First-principles data

- NiThPN (space group P4/nmm, No. 129): DFT (r2SCAN) density 8.50 g/cm³, energy relative to competing phases -35 meV/atom, cohesive energy 6.07 eV/atom, N(EF) 0.34 per eV per atom
- ordered Cs0.6Li0.4F (space group I4/mmm, No. 139): DFT (r2SCAN) density 4.49 g/cm³, energy relative to competing phases 43 meV/atom, cohesive energy 3.90 eV/atom
- TlSbO2 (space group P2_1/m, No. 11): r2SCAN+rVV10 density 7.26 g/cm³, cohesive energy 3.91 eV/atom
- NiScSi3 (space group Cmmm, No. 65): DFT (r2SCAN) density 4.14 g/cm³, energy relative to competing phases -22 meV/atom, cohesive energy 5.18 eV/atom, N(EF) 0.24 per eV per atom [expt.: NiScSi3 (Amm2): density = 4.09 g/cm³ (measured density)]
- MgAs2O6 (space group C2/c, No. 15): DFT (r2SCAN) density 3.90 g/cm³, energy relative to competing phases 28 meV/atom, cohesive energy 4.46 eV/atom
- AlB2-type TaB2 (space group P6/mmm): DFT (r2SCAN) density 12.30 g/cm³, N(EF) 0.31 per eV per atom [expt.: density = 12.6 g/cm³ (AlB2 type, X-ray)]
- cubic NiP2 (space group Pa-3, No. 205), no spin: DFT (r2SCAN) density 4.98 g/cm³, cohesive energy 4.23 eV/atom, N(EF) 0.059 per eV per atom [expt.: NiP2 (pyrite, Pa-3): density = 4.7 g/cm³]
- BiI2O6Cl (space group C2, No. 5): vdW-DF3-opt2 density 5.07 g/cm³
- Pd6P (space group I4/mmm): DFT (r2SCAN) density 10.63 g/cm³, energy relative to competing phases 10 meV/atom, cohesive energy 4.32 eV/atom, N(EF) 0.43 per eV per atom
- K10Cd2O7 (space group P-1): DFT (r2SCAN) density 2.94 g/cm³, energy relative to competing phases 53 meV/atom, cohesive energy 2.82 eV/atom
- Zr2ON2 (space group Ibca, No. 73): DFT (r2SCAN) density 5.77 g/cm³, energy relative to competing phases 11 meV/atom, cohesive energy 7.15 eV/atom
- Nb5Ti5Ge6 (space group P-6, No. 174): DFT (r2SCAN) density 7.18 g/cm³, energy relative to competing phases 41 meV/atom, cohesive energy 5.54 eV/atom, N(EF) 0.68 per eV per atom
- Ga4Ir3LiCs2 (space group I4/mmm, No. 139): DFT (PBE) density 6.72 g/cm³, energy relative to competing phases 145 meV/atom, cohesive energy 3.76 eV/atom, N(EF) 0.36 per eV per atom
- ScCsO2 (space group P2_1/m, No. 11): DFT (r2SCAN) density 4.04 g/cm³, energy relative to competing phases 62 meV/atom, cohesive energy 5.45 eV/atom
- GaTlO2 (space group R32, No. 155): DFT (r2SCAN) density 8.13 g/cm³, energy relative to competing phases -17 meV/atom, cohesive energy 4.22 eV/atom
- MgBa2B6O12 (space group R-3, No. 148): DFT (r2SCAN) density 3.84 g/cm³, energy relative to competing phases -4 meV/atom, cohesive energy 6.53 eV/atom
- Rb2TiCl4F2 (space group C2/m): r2SCAN+rVV10 density 3.00 g/cm³, energy relative to competing phases 19 meV/atom, cohesive energy 4.15 eV/atom
- Ni31Ge6Si6 (space group P321, No. 150): DFT (r2SCAN) density 8.50 g/cm³, energy relative to competing phases 17 meV/atom
- YRbCs2F6 (space group Fm-3m, No. 225): DFT (r2SCAN) density 4.09 g/cm³, cohesive energy 4.72 eV/atom
- tetragonal ThAs2: DFT (PBE) density 8.72 g/cm³, energy relative to competing phases 8 meV/atom, cohesive energy 5.12 eV/atom, N(EF) 0.35 per eV per atom
- NaSiBO4 (space group I-4): DFT (PBEsol) density 2.76 g/cm³
- DyMgPd (space group P-62m): DFT (r2SCAN) density 7.59 g/cm³, energy relative to competing phases -14 meV/atom, N(EF) 0.76 per eV per atom
- ErTmIr2 (space group Fm-3m): DFT (r2SCAN) density 15.72 g/cm³, N(EF) 0.228 per eV per atom
- Pt2Rh7Nb8Li2 (space group I4/mmm, No. 139): r2SCAN+rVV10 density 10.63 g/cm³, energy relative to competing phases 70 meV/atom, cohesive energy 6.25 eV/atom, N(EF) 0.75 per eV per atom